Computed values

Calculations on Ca2CrNbO6 in P2_1/c, #14 with PBEsol+DMFT (remark: not the ground state) yield a largest screened d-shell local moment in the paramagnetic phase of 2.896 μB and a maximum instantaneous local moment of a d shell of 3.045 μB.
Calculations on the (110) WRh surface in P4/mmm, #123 (film thickness 9.7 Å) with PBEsol+DMFT yield a largest screened d-shell local moment in the paramagnetic phase of 0.080 μB, a maximum instantaneous local moment of a d shell of 1.278 μB and a quasiparticle mass enhancement of 1.056.
With PBEsol+DMFT, we obtain for NaTl2CrCl6 in P-3m1 a largest screened d-shell local moment in the paramagnetic phase of 3.055 μB and a maximum instantaneous local moment of a d shell of 3.212 μB.
Calculations on the V_{Zn}^{0} defect in SrCaNiZn in R3m, #160 (simulation box of 28 atoms) with PBEsol+DMFT yield a largest screened d-shell local moment in the paramagnetic phase of 0.026 μB and a maximum instantaneous local moment of a d shell of 0.836 μB.